DFT results

1. CoNi3GeSi3 in R3, rhombohedral, (0001) biaxial strain, ε = -3%: DFT-r2SCAN volume per atom 10.9 A^3/atom
2. MnRh2Ga in Fm-3m, cubic, tetrahedral spin order: DFT-PBEsol maximum site-projected spin moment 3.544 μB, E − E(FM start) 59.35 meV per Mn atom